compound & symmetry & system & theory & remark & phonon-limited in-plane resistivity ρ_ab at 300 K [micro-ohm cm] & phonon-limited electrical resistivity ρ_c at 300 K [micro-ohm cm] & electron-phonon interaction constant lambda & electron mean free path (EMFP) at 300 K [nm] & experiment \\
\hline
AlRu2B2 & P4/mbm & - & DFT-r2SCAN & doubtful & 282.0 & 93.20 & 1.725 & 1.017 & - \\
Ag3Sn & I4/mmm & - & DFT-r2SCAN & - & 9.545 & 11.54 & 0.437 & 11.84 & Ag3Sn (Cu3Ti type (oP8), Pmmn): resistivity 12.5 μΩ cm \\
PdNiAgIn2 & P3m1 & at 4 GPa & DFT-PBEsol & - & 8.043 & 14.61 & 0.350 & 10.62 & - \\
ZrHf2Ru3 & P4/mmm & - & DFT-r2SCAN & - & 5.990 & 6.532 & 0.128 & 42.77 & - \\
MgLaAg2 & R-3m & - & DFT-r2SCAN & - & 22.93 & 53.54 & 0.564 & 4.517 & - \\
Hf2GeN & P63/mmc & constrained to the Ti2GeN lattice & DFT-r2SCAN & - & 9.779 & 18.49 & 0.432 & 9.279 & - \\
CaScS2 & P63/mmc & - & DFT-r2SCAN & - & 29.80 & 30.66 & 0.332 & 6.071 & - \\
Nb2W4Mo3 & P-3m1 & - & DFT-r2SCAN & - & 5.298 & 5.553 & 0.229 & 19.14 & - \\
NiAu2Zn3 & P4/mmm & - & DFT-r2SCAN & - & 8.717 & 9.955 & 0.444 & 10.79 & - \\
HfZnGa2 & P4/mmm & constrained to the TiZnGa2 lattice & DFT-r2SCAN & - & 5.805 & 5.132 & 0.196 & 24.51 & - \\
Zr4InSnN2 & P-6m2 & - & DFT-r2SCAN & - & 23.58 & 75.98 & 0.504 & 5.471 & - \\
Zr3HfZn4 & P4/mmm & - & DFT-PBEsol & doubtful & 29.99 & 38.35 & 0.089 & 17.67 & - \\
ScTa2Ga4 & I4/mmm & - & DFT-r2SCAN & - & 33.38 & 24.83 & 0.347 & 6.809 & - \\
Ti2Ir2NiCuAl2 & P-4m2 & - & DFT-r2SCAN & - & 54.72 & 64.72 & 0.635 & 2.101 & - \\
BaAuSi & P-6m2 & - & DFT-PBEsol & - & 31.51 & 314.7 & 0.680 & 3.931 & - \\
LaIrGa3 & I4mm & - & DFT-r2SCAN & - & 29.21 & 53.91 & 0.747 & 4.287 & - \\